Computed values

formula  symmetry  system  method  remark  result
wurtzite AlN with Sc on 41.7% of the cation sites  -  (0001) film at -1% biaxial strain, one quasi-random Al28Sc20N48 cell  r2SCAN+rVV10  not checked against measurements  lattice constant a 3.275 Å; lattice constant c 5.054 Å
wurtzite GaN doped with 33.3% Y on the cation sites  -  (0001) film at +3% biaxial strain, one quasi-random Ga32Y16N48 cell  DFT-r2SCAN  not checked against measurements  lattice constant a 3.507 Å; lattice constant c 5.152 Å
orthorhombic Bi4Cd3Ba2  Cmce, No. 64  axes a < c < b  DFT-r2SCAN  without dispersion, so weakly bound layers or chains may lie too far apart  lattice constant a 7.023 Å; lattice constant b 17.609 Å; lattice constant c 9.391 Å
CaZrO3 perovskite  -  (110) film at -2% biaxial strain, space group Pnma, pseudocubic axes a ≤ b  r2SCAN+rVV10  not checked against measurements  lattice constant a 4.011 Å; lattice constant b 4.011 Å; lattice constant c 3.919 Å; volume per formula unit 62.98 Å³; mean bond angle at the anions that join octahedra 144.3 degrees; largest deviation of a cell angle from 90° 2.6 degrees